We ran r2SCAN on monoclinic Cs2Se2O7 in C2/c and found that its D_calc is 3.92 g/cm³, its energy above the convex hull of competing phases is -27 meV atom⁻¹ and its cohesive energy of the solid is 3.61 eV atom⁻¹.

When orthorhombic HfGeF8 in Cccm is calculated with r²SCAN+rVV10, the D_calc is 5.04 g/cm³, the energy above the convex hull of competing phases is 14 meV atom⁻¹ and the cohesive energy of the solid is 5.12 eV atom⁻¹.

When tetragonal BaZnSb2O5 in I-4c2 is calculated with r2SCAN, the D_calc is 4.99 g/cm³, the energy above the convex hull of competing phases is 72 meV atom⁻¹ and the cohesive energy of the solid is 4.37 eV atom⁻¹.

We ran r²SCAN+U+rVV10 on orthorhombic gallium vanadium oxide Ga2VO4 in Imma and found that its D_calc is 5.82 g/cm³ and its D(EF) is 0.045 per eV per atom.

When MnPdGe2 in P21 is calculated with r2SCAN, the D_calc is 8.43 g/cm³, the energy above the convex hull of competing phases is 147 meV atom⁻¹, the cohesive energy of the solid is 3.93 eV atom⁻¹ and the D(EF) is 0.42 per eV per atom.

We ran r2SCAN on tetragonal Ag4TeO5 in I-4m2 and found that its D_calc is 6.82 g/cm³, its energy above the convex hull of competing phases is 54 meV atom⁻¹ and its cohesive energy of the solid is 3.29 eV atom⁻¹.

We ran r²SCAN+rVV10 on hexagonal iron antimonide Fe3Sb2 in P63/mmc and found that its D_calc is 8.15 g/cm³, its energy above the convex hull of competing phases is 61 meV atom⁻¹, its cohesive energy of the solid is 4.01 eV atom⁻¹ and its D(EF) is 0.23 per eV per atom.

We ran r2SCAN on rhombohedral Nb2CN in R-3m and found that its D_calc is 7.93 g/cm³, its energy above the convex hull of competing phases is 85 meV atom⁻¹, its cohesive energy of the solid is 7.22 eV atom⁻¹ and its D(EF) is 0.29 per eV per atom.

We ran r2SCAN on Zn2MnAlO4(OH)6 in P31m and found that its D_calc is 2.79 g/cm³ and its cohesive energy of the solid is 4.09 eV atom⁻¹.

We ran r2SCAN on Ba2La2NbAs5 in P21/m and found that its D_calc is 5.21 g/cm³, its energy above the convex hull of competing phases is 233 meV atom⁻¹, its cohesive energy of the solid is 4.45 eV atom⁻¹ and its D(EF) is 0.09 per eV per atom.

As measured, Bi2GeTe4 (R-3m) has a density of 7.54 g/cm³ (hexagonal). We ran r²SCAN+D4 on rhombohedral Bi2GeTe4 in R-3m and found that its D_calc is 7.24 g/cm³ and its energy above the convex hull of competing phases is 27 meV atom⁻¹.

We ran r2SCAN on monoclinic lanthanum tantalum copper silicide LaTaCuSi in C2/m and found that its D_calc is 8.29 g/cm³, its energy above the convex hull of competing phases is 82 meV atom⁻¹, its cohesive energy of the solid is 5.56 eV atom⁻¹ and its D(EF) is 0.61 per eV per atom.

We ran r2SCAN on Mg2Ge3O8 in C2/m and found that its D_calc is 4.88 g/cm³, its energy above the convex hull of competing phases is 37 meV atom⁻¹ and its cohesive energy of the solid is 5.10 eV atom⁻¹.

We ran r²SCAN+U on orthorhombic yttrium titanium oxide Y3TiO6 in Cmc21 and found that its D_calc is 5.13 g/cm³ and its energy above the convex hull of competing phases is 63 meV atom⁻¹.

When monoclinic thallium silicide Tl5Si2 in P2/m (spin-paired calculation) is calculated with r2SCAN, the D_calc is 9.30 g/cm³, the cohesive energy of the solid is 2.72 eV atom⁻¹ and the D(EF) is 0.379 per eV per atom.

We ran r²SCAN+rVV10 on monoclinic rhodium zinc arsenide RhZn3As3 in P21 and found that its D_calc is 6.66 g/cm³, its energy above the convex hull of competing phases is 112 meV atom⁻¹, its cohesive energy of the solid is 3.10 eV atom⁻¹ and its D(EF) is 0.13 per eV per atom.

We ran r2SCAN on CaGa2WTe6 in P-1 and found that its D_calc is 5.68 g/cm³, its energy above the convex hull of competing phases is 52 meV atom⁻¹, its cohesive energy of the solid is 3.51 eV atom⁻¹ and its D(EF) is 0.05 per eV per atom.

When tetragonal Na3AlOs2Si2O12 in I41/acd is calculated with r2SCAN, the D_calc is 5.46 g/cm³ and the cohesive energy of the solid is 5.49 eV atom⁻¹.

We ran r2SCAN on MnFe4Ga3 in I4/mmm and found that its D_calc is 7.84 g/cm³, its energy above the convex hull of competing phases is 78 meV atom⁻¹, its cohesive energy of the solid is 3.88 eV atom⁻¹ and its D(EF) is 0.55 per eV per atom.

In experiments on AgP3 (phase not stated), the density is 3.881 g/cm³. When tetragonal silver phosphide AgP3 in I-42d (spin-paired calculation) is calculated with r²SCAN+rVV10, the D_calc is 4.33 g/cm³ and the cohesive energy of the solid is 3.36 eV atom⁻¹.

When tetragonal molybdenum nickel zinc phosphide MoNi2ZnP3 in P4/nmm is calculated with r²SCAN+rVV10, the D_calc is 6.89 g/cm³, the energy above the convex hull of competing phases is 214 meV atom⁻¹, the cohesive energy of the solid is 4.34 eV atom⁻¹ and the D(EF) is 0.28 per eV per atom.

We ran r²SCAN+rVV10 on rhombohedral In3AsS6 in R-3 and found that its D_calc is 4.64 g/cm³, its energy above the convex hull of competing phases is 26 meV atom⁻¹ and its cohesive energy of the solid is 3.54 eV atom⁻¹.

When tetragonal Nb-Co compound NbCo2 in I4/mmm is calculated with r²SCAN+D3, the D_calc is 8.80 g/cm³, the energy above the convex hull of competing phases is 46 meV atom⁻¹ and the D(EF) is 0.58 per eV per atom.

We ran r2SCAN on Mn4GeSi3 in R3 and found that its D_calc is 6.40 g/cm³, its energy above the convex hull of competing phases is 70 meV atom⁻¹, its cohesive energy of the solid is 4.09 eV atom⁻¹ and its D(EF) is 0.29 per eV per atom.